DFT results

AlSiP3 (Pnma), (100) surface, 11.7-Å-thick slab by PBEsol+D3(BJ) (remark: doubtful: it includes the strain energy of another functional's geometry) → surface energy σ 1.27 J m⁻²
W3RuIr2 (P4/mmm), (101) surface, 10.7 Å film by GGA-PBEsol → surface energy σ 3.54 J m⁻²
francium rubidium bromide Fr4RbBr5 (Immm), (010) surface, 3.6-Å-thick slab by GGA-PBEsol → surface energy σ 0.10 J m⁻²
palladium cobalt germanide PdCo2Ge2 (P4/mbm), (101) surface, 8.8-Å-thick slab by HISS (remark: doubtful: it includes the strain energy of another functional's geometry) → surface energy σ -0.63 J m⁻²
Si4C3Sn (R3m), (11-20) surface, 6.6-Å-thick slab by r²SCAN → surface energy σ 1.42 J m⁻²
intermetallic Mg2ZrRh (I4/mmm), (100) surface, 4.3-Å-thick slab by HISS (remark: doubtful: it includes the strain energy of another functional's geometry) → surface energy σ 1.30 J m⁻²
intermetallic NbMo6 (R-3m), (0001) surface, 6.4-Å-thick slab by MACE-MPA-0 (machine-learned potential) → surface energy σ 3.37 J m⁻²
intermetallic W2RuNi (I4/mmm), (100) surface, 3.8-Å-thick slab by r²SCAN+rVV10 → surface energy σ 3.48 J m⁻²
Ba2Sr6Au (Fm-3m), (111) surface, 14.1 Å film by GGA-PBEsol → surface energy σ 0.35 J m⁻²
Hf2CSe (R3m), (11-20) surface, 8.4-Å-thick slab by HSE03 (remark: doubtful: it includes the strain energy of another functional's geometry) → surface energy σ 2.17 J m⁻²
cesium rubidium palladium selenide CsRbPdSe2 (Imm2), (010) surface, 7.6-Å-thick slab by TM (remark: doubtful: it includes the strain energy of another functional's geometry) → surface energy σ 0.41 J m⁻²
Lu2O2Se (P63/mmc), (11-20) surface, 3.7-Å-thick slab by SCAN+rVV10 (remark: doubtful: it includes the strain energy of another functional's geometry) → surface energy σ 1.15 J m⁻²